Simulation summary

We ran PBE on PbSnPBi (R3m) and found that its mean atomic volume is 35.0 Å³ per atom.